Computed values

## Fm-3m Ag(111) on R-3m RbSmO2(10-14), fit 2
r2SCAN+rVV10 results
shortest distance across: 2.37 Å
interface dipole: 2.25 eV

## Fm-3m Al(100) on Fdd2 TiP2S6(100)
r2SCAN+rVV10 results
shortest distance across: 2.26 Å
interface dipole: -0.957 eV

## P63/mmc Co(10-10) deposited on Pnma LaBO3(100)
r2SCAN+rVV10 results
shortest distance across: 1.99 Å
interface dipole: 1.30 eV

## Fd-3m LuIr2(111) deposited on R3m InSe(0001)
r2SCAN+rVV10 results
shortest distance across: 2.42 Å
interface dipole: -1.08 eV

## P63/mmc Pr(0001) deposited on I4/mmm BaO2(001)
r2SCAN+rVV10 results
shortest distance across: 2.27 Å
interface dipole: 1.59 eV

## Im-3m V(110) on P21/c As2Se3(010)
r2SCAN+rVV10 results
shortest distance across: 2.39 Å
interface dipole: -0.513 eV

## Fm-3m Au(100) deposited on I4/mmm Ba2ZrO4(001)
r2SCAN+rVV10 results
shortest distance across: 2.55 Å
interface dipole: 2.70 eV

## P63mc AlN(10-10) deposited on I-42d CuAlS2(101)
r2SCAN+rVV10 results
shortest distance across: 1.88 Å

## C2/c Pd5B2(100) deposited on R-3m Bi2GeTe4(0001)
r2SCAN+rVV10 results
shortest distance across: 2.54 Å
interface dipole: 0.360 eV

## Pm-3n Cr3Si(100) deposited on P-4m2 AlInAs2(100) [zincblende (110)]
r2SCAN+rVV10 results
shortest distance across: 2.38 Å
interface dipole: -0.569 eV

## P6/mmm TiB2(0001) deposited on P-3m1 CaCd2As2(0001)
r2SCAN+rVV10 results
shortest distance across: 2.64 Å
interface dipole: 1.27 eV

## Fm-3m Pt(100) deposited on I4/mmm OsAl2(001)
r2SCAN+rVV10 results
shortest distance across: 2.39 Å
interface dipole: 2.04 eV

## Im-3m Ta(100) on Fm-3m Xe(100)
r2SCAN+rVV10 results
shortest distance across: 3.91 Å
interface dipole: 0.689 eV

## C2/m NbSb2(001) deposited on I41/a BaMoO4(101), fit 2
r2SCAN+rVV10 results
shortest distance across: 2.07 Å
interface dipole: 1.98 eV

## Fm-3m Au(111) deposited on P-43m Cu3TaS4(110)
r2SCAN+rVV10 results
shortest distance across: 2.52 Å
interface dipole: 0.708 eV

## Fm-3m ZrN(100) on Pmn21 Cu3PSe4(110)
r2SCAN+rVV10 results
shortest distance across: 2.63 Å
interface dipole: -2.20 eV

## Fm-3m Cu(111) deposited on P-3m1 SrMg2Sb2(0001), fit 2
r2SCAN+rVV10 results
shortest distance across: 2.46 Å
interface dipole: 1.60 eV

## Fd-3m YPt2(110) deposited on Fm-3m GeTe(110)
r2SCAN+rVV10 results
shortest distance across: 2.44 Å
interface dipole: -1.74 eV

## Cmcm TaB(010) on Fm-3m SrTe(100)
r2SCAN+rVV10 results
shortest distance across: 2.85 Å
interface dipole: 1.93 eV

## Im-3m Ta(110) deposited on Fm-3m MgO(100), fit 2
r2SCAN+rVV10 results
shortest distance across: 2.14 Å
interface dipole: 2.46 eV

## R-3m As(0001) on R32 Ni3Se2(11-20)
r2SCAN+rVV10 results
shortest distance across: 2.23 Å
contact potential: 0.124 eV

## Fm-3m Ag(111) on F-43m HoNiSb(110), fit 2
r2SCAN+rVV10 results
shortest distance across: 2.64 Å
interface dipole: 0.768 eV

## P-3m1 Ti2O(01-11) deposited on P41212 MgAs4(103)
r2SCAN+rVV10 results
shortest distance across: 2.42 Å
interface dipole: -0.826 eV

## Fm-3m Co2MnSi(111) deposited on P-6m2 InSe(0001)
r2SCAN+rVV10 results
shortest distance across: 2.36 Å
interface dipole: -0.934 eV

## P21/m HfTe3(001) deposited on R-3 CaPdF6(01-12)
r2SCAN+rVV10 results
shortest distance across: 2.74 Å
interface dipole: -1.68 eV

## P63/mmc NiSb(10-11) deposited on R3m RbIO3(11-20)
r2SCAN+rVV10 results
shortest distance across: 1.90 Å
interface dipole: 0.927 eV

## Pm-3m PrHg(100) deposited on P41212 MgAs4(100), fit 3
r2SCAN+rVV10 results
shortest distance across: 2.86 Å

## P213 CoSi(111) deposited on P-3m1 Ge2As2Te5(0001)
r2SCAN+rVV10 results
shortest distance across: 2.40 Å
interface dipole: 0.580 eV

## P63/mmc Sr(0001) deposited on F-43m ZnS(110)
r2SCAN+rVV10 results
shortest distance across: 2.87 Å
interface dipole: -1.40 eV

## Pnma Ni2Si(100) deposited on P4/nmm BaHBr(001)
r2SCAN+rVV10 results
shortest distance across: 2.34 Å
interface dipole: 0.327 eV

## Fm-3m ZrN(100) deposited on C2/c LuNbO4(010)
r2SCAN+rVV10 results
shortest distance across: 2.13 Å
interface dipole: -2.03 eV

## I41md TaP(101) deposited on I4mm Pb2ZrTiO6(100) [perovskite (110)]
r2SCAN+rVV10 results
shortest distance across: 1.63 Å
interface dipole: 1.45 eV